DFT results

Task: estimate the DFT-PBEsol result for the band of the scissor of SiH2 bonded to two Si (one mode per cell) at the reacting site before the step Cl* + H* → HCl(g) (with both atoms from the first of two neighbouring top atoms that aren't dimerised (SiH-Cl and SiH-H); each site atom also has an outer H) on Si(001)-(2×1):H surface (termination intact outside the sites involved) (cell covering 2.4 square nanometres).
Answer: harmonic wavenumber 849 cm-1

Task: estimate the rev-vdW-DF2 result for the band of the O-H stretch of hydrogen-bonded OH bonded to Si (one mode per cell) at the reacting site after the step O-H* + SiPh(OMe)3 → O-SiPh(OMe)2* + MeOH on amorphous SiO2 with 4.1 OH per nm² (1.5 nm² cell) (remark: such values missed their lab check in r2SCAN+rVV10; one small patch, and a learned potential made the glass; the product may have lower forms).
Answer: harmonic wavenumber 3327 cm-1

Task: estimate the r2SCAN+rVV10 result for the band of the scissor of NH2 bonded to Hf and Si (mixed with the scissor of NH2 bonded to Hf; 4 modes per cell) at the reacting site after the step N-HfCl3* + NH3 → N-HfCl2(NH2)* + HCl (earlier: HfCl4 binds at N-H and loses Cl as HCl) on β-Si₃N₄(0001) with surface densities of 6.0 nm⁻² for NH₂ and 6.0 nm⁻² for NH (cell covering 1.5 square nanometres) (remark: such values missed their lab check in r2SCAN+rVV10; the product may have lower forms).
Answer: harmonic wavenumber (intensity-weighted mean) 1555 cm-1 and harmonic wavenumber with D in place of H 1150 cm-1

Task: estimate the RPBE at r2SCAN's lattice result for the complex formed by a H interstitial defect and a Hf-on-Al substitution (Hᵢ–Hf_{Al}) in sapphire (Al₂O₃) (charge -1, C1 but nearly C3 symmetry, local vibrational mode: the highest of 3, mainly a stretch of Hf-H).
Answer: harmonic wavenumber 2363 cm-1